According to HSE06 hybrid DFT, K$_{4}$NaCu$_{3}$F$_{12}$ [#229] has a theoretical band gap of 1.15 eV. At the GW (G0W0 from r²SCAN) level, SmBO3 [P-1] (remark: 4f levels left out) shows a theoretical band gap of 8.03 eV.